DFT results

HSE06 predicts that Mg4MnCd3S4Te4 (Cm) (+1.5% uniaxial strain along [010]) has a calculated band gap of 2.27 eV. r2SCAN predicts that Mn₂IrCo₂PdGa₂ (P4̄m2, tetragonal) ((001) in-plane biaxial strain of -1.2%) has a calculated band gap of 0.00 eV.